BaCo2In6Ga3 (P6/mmm) was studied in phonons alone in r²SCAN, at 300 K, where its electron mean free path λ at 300 K (r2SCAN) equals 19.4 nm. Ba2IrH4 (I4/mmm) was studied in phonons alone in r²SCAN, at 300 K, where its electron mean free path λ at 300 K (r2SCAN) equals 17.4 nm. Pt5PbSi (P4/mmm) was studied in phonons alone in r²SCAN, at 300 K, where its electron mean free path λ at 300 K (r2SCAN) equals 18.2 nm. Within phonons alone in r²SCAN, at 300 K, half-Heusler MgPtSb is found to have an electron mean free path λ at 300 K (r2SCAN) of 10.2 nm. Ca2NiRhN2 (Pmmm) was studied in phonons alone in r²SCAN, at 300 K, where its electron mean free path λ at 300 K (r2SCAN) equals 22.1 nm. Zr5Pb3Te (P63/mcm) was studied in phonons alone in r²SCAN, at 300 K, where its electron mean free path λ at 300 K (r2SCAN) equals 7.9 nm. YPd5Be2 (I4/mmm) was studied in phonons alone in r²SCAN, at 300 K, where its electron mean free path λ at 300 K (r2SCAN) equals 14.3 nm. Li3PdHF2 (R3m) was studied in phonons alone in r²SCAN, at 300 K, where its electron mean free path λ at 300 K (r2SCAN) equals 6.4 nm. YCu2Si2 (I4/mmm) was studied in phonons alone in r²SCAN, at 300 K, where its electron mean free path λ at 300 K (r2SCAN) equals 17.6 nm. Hf3AlB4 (P-6m2) was studied in phonons alone in r²SCAN, at 300 K, where its electron mean free path λ at 300 K (r2SCAN) equals 11.0 nm. HfTiOs2 (Fm-3m) was studied in phonons alone in r²SCAN, at 300 K, where its electron mean free path λ at 300 K (r2SCAN) equals 81.9 nm. Within phonons alone in r²SCAN, at 300 K, BaGa4 (I4/mmm) is found to have an electron mean free path λ at 300 K (r2SCAN) of 10.0 nm. Within phonons alone in r²SCAN, at 300 K, MnP-type PdSi (Pnma) is found to have an electron mean free path λ at 300 K (r2SCAN) of 9.6 nm. Within phonons alone in r²SCAN, at 300 K, Sc2AsSe (P63/mmc) is found to have an electron mean free path λ at 300 K (r2SCAN) of 6.7 nm. Within phonons alone in r²SCAN, at 300 K, YScSb2 (P4/mmm) is found to have an electron mean free path λ at 300 K (r2SCAN) of 28.5 nm. Within phonons alone in r²SCAN, at 300 K, KBaCu2Sb2 (P-3m1) is found to have an electron mean free path λ at 300 K (r2SCAN) of 19.0 nm.